monoclinic HfO2 (P21/c), vanadium (V, which isn't a vacancy) on Hf's site, net spin 0 μB at charge +1 and 1 μB at charge 0; DD-r²SCAN (remark: such values missed their lab check); vertical emission energy if radiative (electron capture at charge +1): 3.47 eV; vertical photoionization energy (electron release from charge 0): 5.79 eV